r²SCAN+SOC run on C24H37AuCl4O10 (P-1, no. 2) finished: r2SCAN+SOC band gap = 0.46 eV
r²SCAN+SOC run on K2NaInBr6 (P21/c) finished: r2SCAN+SOC band gap = 3.11 eV
r²SCAN+SOC run on C24H36N2O6S2 (P-1, no. 2) finished: r2SCAN+SOC band gap = 2.36 eV
r²SCAN+SOC run on Br3Cl (P-1, no. 2) finished: r2SCAN+SOC band gap = 1.98 eV
r²SCAN+SOC run on K2CaCd2S4 (C2/m, no. 12) finished: r2SCAN+SOC band gap = 2.16 eV
r²SCAN+SOC run on C2H6F3NOSi (P2_1/c, no. 14) finished: r2SCAN+SOC band gap = 6.26 eV
r²SCAN+SOC run on K2ZrW3O12 (R-3m) finished: r2SCAN+SOC band gap = 2.89 eV
r²SCAN+SOC run on C12H8Cl4N2 (C2/c) finished: r2SCAN+SOC band gap = 3.04 eV
r²SCAN+SOC run on AgVF6 (R-3, no. 148) finished: r2SCAN+SOC band gap = 1.15 eV
r²SCAN+SOC run on Na3(NO3)(SO4)·H2O (P2_1/m, no. 11) finished: r2SCAN+SOC band gap = 3.82 eV
r²SCAN+SOC run on Pb2CdO2IBr (Cm) finished: r2SCAN+SOC band gap = 2.26 eV
r²SCAN+SOC run on C6H8NO3P (P2_1, no. 4) finished: r2SCAN+SOC band gap = 4.26 eV
r²SCAN+SOC run on Li2LaTcN4 (Pmn2_1, no. 31) finished: r2SCAN+SOC band gap = 2.20 eV
r²SCAN+SOC run on Fr5Rb3H8 (R-3m, no. 166) finished: r2SCAN+SOC band gap = 2.24 eV
r²SCAN+SOC run on CsScTe2 (R-3m, no. 166) finished: r2SCAN+SOC band gap = 0.81 eV
r²SCAN+SOC run on ordered Ge0.75Si0.25Te (Pmn2_1, no. 31) finished: r2SCAN+SOC band gap = 0.13 eV